{"compound": "Fe1 Ni1 Sb2 Ti2", "space_group": "R3m, No. 160", "method": "r²SCAN", "ion-clamped dielectric constant": 20.4, "ionic permittivity": 11.0, "refractive index n": 4.51, "refractive index anisotropy (Δn)": 0.035, "reflectivity below the band gap": 0.406, "α_e [Å³ per formula unit]": 21.0}
{"compound": "BaMgSiO4", "space_group": "P63", "method": "r²SCAN", "ion-clamped dielectric constant": 2.80, "refractive index n": 1.67, "refractive index anisotropy (Δn)": 0.001, "reflectivity below the band gap": 0.063, "α_e [Å³ per formula unit]": 9.42, "highest polar LO phonon frequency [cm⁻¹]": 997}
{"compound": "Cl1 F1 O7 Pb2 Se2 Ti1", "space_group": "P2₁, No. 4", "method": "HSE06", "ion-clamped dielectric constant": 4.01, "refractive index n": 2.00, "refractive index anisotropy (Δn)": 0.193, "reflectivity below the band gap": 0.111, "α_e [Å³ per formula unit]": 27.0}
{"compound": "SrLa2S2F4", "space_group": "I4/mmm", "method": "HSE06", "ion-clamped dielectric constant": 3.97, "refractive index n": 1.99, "refractive index anisotropy (Δn)": 0.263, "reflectivity below the band gap": 0.110, "α_e [Å³ per formula unit]": 19.3}
{"compound": "Li1 O3 Ta1", "space_group": "P1̄, No. 2", "experiment": "Li1 O3 Ta1 (R3c): electronic permittivity 4.5 (single crystal, in the basal plane, 300 K, infrared reflectivity fit), size of the birefringence 0.002 (stoichiometric composition); Li1 O3 Ta1 (trigonal, R3c): refractive index 2.176 (at 633 nm)", "method": "r²SCAN", "ion-clamped dielectric constant": 3.61, "ionic permittivity": 9.27, "refractive index n": 1.90, "refractive index anisotropy (Δn)": 0.329, "reflectivity below the band gap": 0.096, "α_e [Å³ per formula unit]": 6.80}
{"compound": "Ga1 Si1 Te1", "space_group": "R3̄m, No. 166", "method": "r²SCAN and r²SCAN+rVV10", "ion-clamped dielectric constant": 9.37, "ionic permittivity": 1.31, "refractive index n": 3.06, "refractive index anisotropy (Δn)": 0.379, "reflectivity below the band gap": 0.257, "α_e [Å³ per formula unit]": 14.0}
{"compound": "Cr1 Cu2 Se4", "space_group": "P4̄2m, No. 111", "method": "r²SCAN and r²SCAN+rVV10", "ion-clamped dielectric constant": 9.44, "ionic permittivity": 0.82, "refractive index n": 3.07, "refractive index anisotropy (Δn)": 0.375, "reflectivity below the band gap": 0.259, "α_e [Å³ per formula unit]": 27.5}
{"compound": "GaC₄N₂H₄Cl₃", "space_group": "C2/c, No. 15", "method": "HSE06", "ion-clamped dielectric constant": 2.84, "refractive index n": 1.68, "refractive index anisotropy (Δn)": 0.117, "reflectivity below the band gap": 0.065, "α_e [Å³ per formula unit]": 17.7}
{"compound": "cotunnite-type BaF₂", "experiment": "refractive index 1.518 (at 589 nm, 9-coordinate polymorph); BaF2 (Fm-3m): electronic permittivity 2.16", "method": "HSE06", "ion-clamped dielectric constant": 2.38, "refractive index n": 1.54, "refractive index anisotropy (Δn)": 0.004, "reflectivity below the band gap": 0.046, "α_e [Å³ per formula unit]": 4.03}
{"compound": "MnBO3", "space_group": "C2/c", "method": "HSE06", "ion-clamped dielectric constant": 4.40, "refractive index n": 2.10, "refractive index anisotropy (Δn)": 0.339, "reflectivity below the band gap": 0.126, "α_e [Å³ per formula unit]": 5.81}
{"compound": "Mg31 O32 Zn1", "space_group": "Pm3̄m, No. 221", "method": "r²SCAN", "ion-clamped dielectric constant": 3.04, "ionic permittivity": 7.00, "refractive index n": 1.74, "refractive index anisotropy (Δn)": 0.000, "reflectivity below the band gap": 0.074, "α_e [Å³ per formula unit]": 57.6}
{"compound": "K2 O6 Si2 Zn1", "space_group": "C222₁, No. 20", "method": "HSE06", "ion-clamped dielectric constant": 2.48, "refractive index n": 1.58, "refractive index anisotropy (Δn)": 0.017, "reflectivity below the band gap": 0.050, "α_e [Å³ per formula unit]": 12.4}
{"compound": "Mn1 O6 Ta1 W1", "space_group": "P4₂nm, No. 102", "method": "r²SCAN+U and HSE06", "ion-clamped dielectric constant": 5.38, "ionic permittivity": 32.7, "refractive index n": 2.32, "refractive index anisotropy (Δn)": 0.021, "reflectivity below the band gap": 0.158, "α_e [Å³ per formula unit]": 14.9}
{"compound": "TbBi2O4Cl", "space_group": "P4/mmm", "method": "r²SCAN", "ion-clamped dielectric constant": 5.10, "ionic permittivity": 19.7, "refractive index n": 2.26, "refractive index anisotropy (Δn)": 0.149, "reflectivity below the band gap": 0.149, "α_e [Å³ per formula unit]": 18.5}
{"compound": "S4 Si1 Tl4", "space_group": "Cc, No. 9", "method": "HSE06", "ion-clamped dielectric constant": 7.00, "refractive index n": 2.65, "refractive index anisotropy (Δn)": 0.127, "reflectivity below the band gap": 0.204, "α_e [Å³ per formula unit]": 38.6}
{"compound": "I2 O1 Sr2", "space_group": "Ibam, No. 72", "method": "HSE06", "ion-clamped dielectric constant": 3.66, "refractive index n": 1.91, "refractive index anisotropy (Δn)": 0.024, "reflectivity below the band gap": 0.098, "α_e [Å³ per formula unit]": 17.5}
{"compound": "CrVO4-type TiPO4", "space_group": "Cmcm", "method": "r²SCAN+U and HSE06", "ion-clamped dielectric constant": 3.30, "ionic permittivity": 5.59, "refractive index n": 1.82, "refractive index anisotropy (Δn)": 0.095, "reflectivity below the band gap": 0.084, "α_e [Å³ per formula unit]": 7.00}
{"compound": "Ag1 O6 Sn1 Te1", "space_group": "C2/c, No. 15", "method": "HSE06", "ion-clamped dielectric constant": 4.92, "refractive index n": 2.22, "refractive index anisotropy (Δn)": 0.276, "reflectivity below the band gap": 0.143, "α_e [Å³ per formula unit]": 15.8}
{"compound": "S1 Te4 Zn5", "space_group": "Imm2, No. 44", "method": "r²SCAN and r²SCAN+rVV10", "ion-clamped dielectric constant": 7.48, "ionic permittivity": 2.82, "refractive index n": 2.73, "refractive index anisotropy (Δn)": 0.016, "reflectivity below the band gap": 0.216, "α_e [Å³ per formula unit]": 42.7}
{"compound": "Rb₂HPO₄·2H₂O", "space_group": "P2₁/c, No. 14", "method": "HSE06", "ion-clamped dielectric constant": 2.23, "refractive index n": 1.49, "refractive index anisotropy (Δn)": 0.014, "reflectivity below the band gap": 0.039, "α_e [Å³ per formula unit]": 12.0}
{"compound": "C₁₂H₁₂N₁₀O₁₀S₂Zn", "space_group": "P1̄, No. 2", "method": "r²SCAN and r²SCAN+rVV10", "ion-clamped dielectric constant": 2.65, "ionic permittivity": 1.40, "refractive index n": 1.63, "refractive index anisotropy (Δn)": 0.153, "reflectivity below the band gap": 0.057, "α_e [Å³ per formula unit]": 42.2}
{"compound": "α-VTeO₄", "space_group": "P2₁/c, No. 14", "method": "HSE06", "ion-clamped dielectric constant": 4.47, "refractive index n": 2.12, "refractive index anisotropy (Δn)": 0.127, "reflectivity below the band gap": 0.128, "α_e [Å³ per formula unit]": 9.94}
{"compound": "Ge1 Sb2 Te4", "space_group": "R3m, No. 160", "experiment": "Ge1 Sb2 Te4 (rock salt, Fm-3m): refractive index 3.6 (film, at 650 nm)", "method": "r²SCAN and r²SCAN+rVV10", "ion-clamped dielectric constant": 39.5, "ionic permittivity": 57.0, "refractive index n": 6.29, "refractive index anisotropy (Δn)": 1.975, "reflectivity below the band gap": 0.526, "α_e [Å³ per formula unit]": 48.8}
{"compound": "F6 In2 Mn1 Zn1", "space_group": "Fm3̄m, No. 225", "method": "HSE06", "ion-clamped dielectric constant": 3.46, "refractive index n": 1.86, "refractive index anisotropy (Δn)": 0.000, "reflectivity below the band gap": 0.091, "α_e [Å³ per formula unit]": 15.7}